Computed values

| Formula | Case | Method | Energy difference ΔE with respect to the unstrained lattice [meV atom⁻¹] | Half-trace of the in-plane stress tensor (compression negative) [GPa] |
|---|---|---|---|---|
| CuPt-ordered In2AsSb | under biaxial strain of +0.5% in the (10-10) plane | PBEsol | 0.410 | 0.425 |